Calculated properties

According to PET-OMat-S (machine-learned potential), Fe2Co3Pt intermetallic in P-3m1 (+1.2% uniaxial strain along [0001]) has a strain energy E_s of 1.732 meV per atom and a uniaxial stress (+ tensile, − compressive) of 3.671 GPa. At the CHGNet 0.3.0 (machine-learned potential) level, Hg7O3Cl2 in Pbcm (+2% biaxial strain in the (001) plane, other dimensions held) shows a strain energy E_s of 2.070 meV per atom and a mean in-plane stress (negative in compression) of 0.713 GPa. According to N12, the niobium telluride NbTe4 in P4/mcc (+0.75% biaxial strain in the (100) plane) has a strain energy E_s of 0.432 meV per atom and a mean in-plane stress (negative in compression) of 0.602 GPa. According to MS1, the sodium chloride NaCl3 in R-3m (+1% uniaxial strain along [1-100], other dimensions held) has a strain energy E_s of -0.118 meV per atom and a uniaxial stress (+ tensile, − compressive) of 0.142 GPa. At the GAM level, Bi2TeO6 in Cmce (-2% biaxial strain in the (100) plane) shows a strain energy E_s of 8.641 meV per atom and a mean in-plane stress (negative in compression) of -4.611 GPa. According to GGA-PBEsol, PtZn8 intermetallic in I4/mmm (+2% biaxial strain in the (001) plane, other dimensions held) (remark: doubtful) has a strain energy E_s of 6.812 meV per atom. At the GGA-PBEsol level, Cd4ZnSTeSe3 in C2 (+2.4% uniaxial strain along [010]) shows a strain energy E_s of 1.426 meV per atom and a uniaxial stress (+ tensile, − compressive) of 0.749 GPa. At the r²SCAN level, the zinc sulfide ZnS in P6_3mc (+1.5% uniaxial strain along [1-100]) shows a strain energy E_s of 1.435 meV per atom and a uniaxial stress (+ tensile, − compressive) of 1.612 GPa. At the GGA-PBEsol level, SiO2 in Ia-3d (+1.5% biaxial strain in the (111) plane, other dimensions held) shows a strain energy E_s of 4.919 meV per atom and a mean in-plane stress (negative in compression) of 2.986 GPa. At the GGA-PBEsol level, Ca2ZnNSb in P2_1/m (-0.5% biaxial strain in the (100) plane) shows a strain energy E_s of 0.413 meV per atom and a mean in-plane stress (negative in compression) of -0.557 GPa. At the GGA-PBEsol level, the magnesium iron hydride Mg2FeH6 in Fm-3m (+4.5% shear strain between [110] and [001]) shows a strain energy E_s of 2.868 meV per atom and a shear stress τ of 2.882 GPa. At the PET-OMat-S (machine-learned potential) level, the lutetium cobalt copper carbide LuCo3CuC in P6/mmm (+1.6% uniaxial strain along [0001]) shows a strain energy E_s of 2.488 meV per atom and a uniaxial stress (+ tensile, − compressive) of 4.123 GPa. According to GGA-PBEsol, γ-Ge3N4 in Fd-3m (-2.4% biaxial strain in the (110) plane) (remark: doubtful: two programs disagree under PBEsol) has a strain energy E_s of 21.22 meV per atom. At the r²SCAN level, HgZnSeTe in Pmn2_1 (+1% uniaxial strain along [100]) shows a strain energy E_s of 0.389 meV per atom and a uniaxial stress (+ tensile, − compressive) of 0.467 GPa. At the r²SCAN level, the lead magnesium selenide Pb3Mg2Se5 in R-3m (+2% biaxial strain in the (11-20) plane) shows a strain energy E_s of 5.999 meV per atom and a mean in-plane stress (negative in compression) of 1.848 GPa. According to BEEF-vdW, Bi2CN2O2 in P-3m1 (+1.2% biaxial strain in the (10-10) plane) has a strain energy E_s of 1.819 meV per atom and a mean in-plane stress (negative in compression) of 1.606 GPa. At the PET-OMAD-S+D3(BJ) (machine-learned potential) level, SbOBr in P4/nmm (+3% biaxial strain in the (001) plane) (remark: doubtful: it relaxed to a cell whose proportions differ from the given one's by over 8%) shows a strain energy E_s of 15.45 meV per atom and a mean in-plane stress (negative in compression) of 4.370 GPa. At the r²SCAN level, the magnesium beryllium zinc telluride Mg2BeZn2Te5 in I-4m2 (-0.8% uniaxial strain along [110]) shows a strain energy E_s of 0.224 meV per atom and a uniaxial stress (+ tensile, − compressive) of -0.264 GPa. According to PET-OMat-S (machine-learned potential), CoIn6 intermetallic in P4/mmm (+1% uniaxial strain along [100]) has a strain energy E_s of 0.216 meV per atom and a uniaxial stress (+ tensile, − compressive) of 0.330 GPa. According to PET-OMat-S (machine-learned potential), Zr4GaSiC2 in P-6m2 (-1.2% biaxial strain in the (10-10) plane) has a strain energy E_s of 3.377 meV per atom and a mean in-plane stress (negative in compression) of -2.827 GPa. According to r²SCAN, the strontium nickel oxide SrNiO3 in P6_3mc (-2.25% biaxial strain in the (11-20) plane, other dimensions held) has a strain energy E_s of 9.455 meV per atom and a mean in-plane stress (negative in compression) of -5.710 GPa. At the rev-vdW-DF2 level, IF5 in Cmc2_1 (+2% biaxial strain in the (001) plane) shows a strain energy E_s of 0.582 meV per atom and a mean in-plane stress (negative in compression) of 0.287 GPa. At the r²SCAN level, Pb4Sn2S3Se3 in Cm (-1% biaxial strain in the (100) plane) shows a strain energy E_s of 0.953 meV per atom and a mean in-plane stress (negative in compression) of -0.431 GPa. According to MEAM (force field), VNi in P4/mmm (+1% uniaxial strain along [001], other dimensions held) has a strain energy E_s of 1.664 meV per atom and a uniaxial stress (+ tensile, − compressive) of 4.256 GPa. At the MACE-MPA-0 (machine-learned potential) level, Lu3PdNi2 intermetallic in P4/mmm (+2% biaxial strain in the (100) plane) shows a strain energy E_s of 7.700 meV per atom and a mean in-plane stress (negative in compression) of 3.214 GPa. At the r²SCAN level, K2TlPO4 in Imm2 (+0.75% biaxial strain in the (001) plane) shows a strain energy E_s of 0.249 meV per atom and a mean in-plane stress (negative in compression) of 0.575 GPa. According to PBEsol+D3, SbS in P-3m1 (+1% biaxial strain in the (0001) plane) (remark: doubtful: it relaxed to a cell whose proportions differ from the given one's by over 8%) has a strain energy E_s of 1.432 meV per atom and a mean in-plane stress (negative in compression) of 0.916 GPa. At the MACE-MPA-0 (machine-learned potential) level, LiHTe in Pmc2_1 (+0.75% biaxial strain in the (100) plane) shows a strain energy E_s of 0.160 meV per atom and a mean in-plane stress (negative in compression) of 0.143 GPa. At the MACE-MPA-0 (machine-learned potential) level, the tantalum niobium silicide TaNb2Si2 in P4/mbm (-0.8% biaxial strain in the (110) plane) shows a strain energy E_s of 2.614 meV per atom and a mean in-plane stress (negative in compression) of -3.401 GPa. At the TM level, CaPdPO6 in P312 (-3.6% biaxial strain in the (0001) plane, other dimensions held) shows a strain energy E_s of 43.18 meV per atom and a mean in-plane stress (negative in compression) of -17.43 GPa. According to PET-MAD-S 1.6 (machine-learned potential), Bi3SbS3 in P2_1/m (+2% biaxial strain in the (100) plane) has a strain energy E_s of 2.911 meV per atom and a mean in-plane stress (negative in compression) of 0.730 GPa. At the r²SCAN level, the copper nitride Cu3N in Pm-3m (+1.6% biaxial strain in the (110) plane, other dimensions held) shows a strain energy E_s of 5.907 meV per atom and a mean in-plane stress (negative in compression) of 4.187 GPa.